DFT results

gas-phase reaction SbH2(OEt) → SbH2 + OEt | a collision-limit estimate on r²SCAN-D4//PBE0-D3(BJ) (remark: not checked against measurements) | maximum possible log10 k∞ at 200 °C, k∞ in s⁻¹ -8.3 | maximum possible log10 k∞ at 300 °C, k∞ in s⁻¹ -3.5 | maximum possible log10 k∞ at 400 °C, k∞ in s⁻¹ -0.2
gas-phase reaction WO2(NEt2)2 → WO2(NEt2) + NEt2 | a collision-limit estimate on CCSD(T)//PBE0-D3(BJ) (remark: not checked against measurements) | maximum possible log10 k∞ at 200 °C, k∞ in s⁻¹ -20.2 | maximum possible log10 k∞ at 300 °C, k∞ in s⁻¹ -13.0 | maximum possible log10 k∞ at 400 °C, k∞ in s⁻¹ -8.0
gas-phase reaction MgCp(iPr) → MgCp + iPr | a collision-limit estimate on ωB97M(2)//PBE0-D3(BJ) (remark: not checked against measurements) | maximum possible log10 k∞ at 200 °C, k∞ in s⁻¹ -5.5 | maximum possible log10 k∞ at 300 °C, k∞ in s⁻¹ -1.3 | maximum possible log10 k∞ at 400 °C, k∞ in s⁻¹ 1.6
gas-phase reaction SeMe(OH) → SeMe + OH | a collision-limit estimate on PBE0-D3(BJ) (remark: not checked against measurements) | maximum possible log10 k∞ at 200 °C, k∞ in s⁻¹ -11.6 | maximum possible log10 k∞ at 300 °C, k∞ in s⁻¹ -6.6 | maximum possible log10 k∞ at 400 °C, k∞ in s⁻¹ -3.1
gas-phase reaction MoFCl4 → MoFCl3 + Cl | a collision-limit estimate on ωB97M-V//PBE0-D3(BJ) (remark: not checked against measurements) | maximum possible log10 k∞ at 200 °C, k∞ in s⁻¹ -3.7 | maximum possible log10 k∞ at 300 °C, k∞ in s⁻¹ -0.1 | maximum possible log10 k∞ at 400 °C, k∞ in s⁻¹ 2.4
gas-phase reaction [SbF3]2 → 2 SbF3 | a collision-limit estimate on PBE0-D3(BJ) (remark: not checked against measurements; the dimer is a loose pair) | maximum possible log10 k∞ at 200 °C, k∞ in s⁻¹ 12.8
gas-phase reaction [ZnFCl]2 → 2 ZnFCl | a collision-limit estimate on r²SCAN-D4//PBE0-D3(BJ) (remark: not checked against measurements) | maximum possible log10 k∞ at 200 °C, k∞ in s⁻¹ 2.5 | maximum possible log10 k∞ at 300 °C, k∞ in s⁻¹ 5.1 | maximum possible log10 k∞ at 400 °C, k∞ in s⁻¹ 7.0
gas-phase reaction Si(NMe2)3(hmds) → Si(NMe2)3 + hmds, hmds: bis(trimethylsilyl)amido | a collision-limit estimate on ωB97M-V//PBE0-D3(BJ) (remark: not checked against measurements) | maximum possible log10 k∞ at 200 °C, k∞ in s⁻¹ -30.6 | maximum possible log10 k∞ at 300 °C, k∞ in s⁻¹ -21.3 | maximum possible log10 k∞ at 400 °C, k∞ in s⁻¹ -14.7
gas-phase reaction In(NCO)3 → In(NCO)2 + NCO | a collision-limit estimate on PBE0-D3(BJ) (remark: not checked against measurements) | maximum possible log10 k∞ at 200 °C, k∞ in s⁻¹ -18.3 | maximum possible log10 k∞ at 300 °C, k∞ in s⁻¹ -11.8 | maximum possible log10 k∞ at 400 °C, k∞ in s⁻¹ -7.3
gas-phase reaction TaCl4I → TaCl3I + Cl | a collision-limit estimate on CCSD(T)//PBE0-D3(BJ) (remark: not checked against measurements) | maximum possible log10 k∞ at 200 °C, k∞ in s⁻¹ -20.1 | maximum possible log10 k∞ at 300 °C, k∞ in s⁻¹ -13.6 | maximum possible log10 k∞ at 400 °C, k∞ in s⁻¹ -9.0
gas-phase reaction Cu(acac)(C2Me2) → Cu(acac) + butyne, C2Me2: 2-butyne, acac: acetylacetonato, butyne: 2-butyne | a collision-limit estimate on CCSD(T)//PBE0-D3(BJ) (remark: not checked against measurements) | maximum possible log10 k∞ at 200 °C, k∞ in s⁻¹ 0.4 | maximum possible log10 k∞ at 300 °C, k∞ in s⁻¹ 3.6 | maximum possible log10 k∞ at 400 °C, k∞ in s⁻¹ 5.8
gas-phase reaction Mg(SH)2 → Mg(SH) + SH | a collision-limit estimate on PBE0-D3(BJ) (remark: not checked against measurements) | maximum possible log10 k∞ at 200 °C, k∞ in s⁻¹ -20.0 | maximum possible log10 k∞ at 300 °C, k∞ in s⁻¹ -13.5 | maximum possible log10 k∞ at 400 °C, k∞ in s⁻¹ -9.0
gas-phase reaction TaCl5(SMe2) → TaCl5 + Me2S | a collision-limit estimate on ωB97M-V//PBE0-D3(BJ) (remark: not checked against measurements) | maximum possible log10 k∞ at 200 °C, k∞ in s⁻¹ 8.3 | maximum possible log10 k∞ at 300 °C, k∞ in s⁻¹ 10.0 | maximum possible log10 k∞ at 400 °C, k∞ in s⁻¹ 11.2
gas-phase reaction HfCl3(NiPr2) → HfCl3 + NiPr2 | a collision-limit estimate on r²SCAN-D4//PBE0-D3(BJ) (remark: not checked against measurements) | maximum possible log10 k∞ at 200 °C, k∞ in s⁻¹ -22.5 | maximum possible log10 k∞ at 300 °C, k∞ in s⁻¹ -15.1 | maximum possible log10 k∞ at 400 °C, k∞ in s⁻¹ -9.9
the gas-phase reaction GeMe3(Me-amd) → GeMe3 + Me-amd, Me-amd: N,N'-dimethylacetamidinato | a collision-limit estimate on ωB97M(2)//PBE0-D3(BJ) (remark: not checked against measurements) | maximum possible log10 k∞ at 200 °C, k∞ in s⁻¹ -17.4 | maximum possible log10 k∞ at 300 °C, k∞ in s⁻¹ -10.9 | maximum possible log10 k∞ at 400 °C, k∞ in s⁻¹ -6.3
the gas-phase reaction BEt → B + Et | a collision-limit estimate on r²SCAN-D4//PBE0-D3(BJ) (remark: not checked against measurements) | maximum possible log10 k∞ at 200 °C, k∞ in s⁻¹ -20.7 | maximum possible log10 k∞ at 300 °C, k∞ in s⁻¹ -14.1 | maximum possible log10 k∞ at 400 °C, k∞ in s⁻¹ -9.4
gas-phase reaction AlH3 → AlH2 + H | a collision-limit estimate on ωB97M-V//PBE0-D3(BJ) (remark: not checked against measurements) | maximum possible log10 k∞ at 200 °C, k∞ in s⁻¹ -22.7 | maximum possible log10 k∞ at 300 °C, k∞ in s⁻¹ -15.8 | maximum possible log10 k∞ at 400 °C, k∞ in s⁻¹ -10.9
the gas-phase reaction SiH3(SH) → SiH3 + SH | a collision-limit estimate on r²SCAN-D4//PBE0-D3(BJ) (remark: not checked against measurements) | maximum possible log10 k∞ at 200 °C, k∞ in s⁻¹ -21.5 | maximum possible log10 k∞ at 300 °C, k∞ in s⁻¹ -14.7 | maximum possible log10 k∞ at 400 °C, k∞ in s⁻¹ -10.0
the gas-phase reaction Hf(GeH3)Cl3 → HfCl3 + GeH3 | a collision-limit estimate on CCSD(T)//PBE0-D3(BJ) (remark: not checked against measurements) | maximum possible log10 k∞ at 200 °C, k∞ in s⁻¹ -10.3 | maximum possible log10 k∞ at 300 °C, k∞ in s⁻¹ -5.4 | maximum possible log10 k∞ at 400 °C, k∞ in s⁻¹ -1.9
gas-phase reaction SiFCl3 → SiFCl2 + Cl | a collision-limit estimate on PBE0-D3(BJ) (remark: not checked against measurements) | maximum possible log10 k∞ at 200 °C, k∞ in s⁻¹ -32.6 | maximum possible log10 k∞ at 300 °C, k∞ in s⁻¹ -23.9 | maximum possible log10 k∞ at 400 °C, k∞ in s⁻¹ -17.7
gas-phase reaction Si(OH)(OtBu)3 → Si(OtBu)3 + OH | a collision-limit estimate on ωB97M(2)//PBE0-D3(BJ) (remark: not checked against measurements) | maximum possible log10 k∞ at 200 °C, k∞ in s⁻¹ -45.1 | maximum possible log10 k∞ at 300 °C, k∞ in s⁻¹ -34.0 | maximum possible log10 k∞ at 400 °C, k∞ in s⁻¹ -26.3
the gas-phase reaction AlI2 → AlI + I | a collision-limit estimate on ωB97M-V//PBE0-D3(BJ) (remark: not checked against measurements) | maximum possible log10 k∞ at 200 °C, k∞ in s⁻¹ -0.1 | maximum possible log10 k∞ at 300 °C, k∞ in s⁻¹ 2.6 | maximum possible log10 k∞ at 400 °C, k∞ in s⁻¹ 4.4
gas-phase reaction Ni(vtms)(CO)3 → Ni(vtms)(CO)2 + CO, vtms: vinyltrimethylsilane | a collision-limit estimate on r²SCAN-D4//PBE0-D3(BJ) (remark: not checked against measurements) | maximum possible log10 k∞ at 200 °C, k∞ in s⁻¹ 7.7 | maximum possible log10 k∞ at 300 °C, k∞ in s⁻¹ 9.5 | maximum possible log10 k∞ at 400 °C, k∞ in s⁻¹ 10.7
the gas-phase reaction Ru(CO)4(SMe2) → Ru(CO)4 + Me2S | a collision-limit estimate on PBE0-D3(BJ) (remark: not checked against measurements) | maximum possible log10 k∞ at 200 °C, k∞ in s⁻¹ 6.1 | maximum possible log10 k∞ at 300 °C, k∞ in s⁻¹ 8.4 | maximum possible log10 k∞ at 400 °C, k∞ in s⁻¹ 9.9